Q: What does r2SCAN meta-GGA give for Zr2WSi2 (P4/mbm)?
A: The volume is 17 Å³ per atom.

Task: estimate the HSE06 hybrid DFT result for KNaTe (Pnma).
Answer: net magnetic moment 0.0 μB per atom

Task: estimate the r2SCAN meta-GGA result for Fe3Al2 (R-3m).
Answer: largest atomic moment 2.34 μB, magnetisation 1.09 T, size of the spin polarisation at Fermi level 22 % and lead of parallel spins over the best other order 4 meV per magnetic atom

Task: estimate the r2SCAN meta-GGA result for Cu15Al4Ge (P4/mmm).
Answer: bulk modulus 150 GPa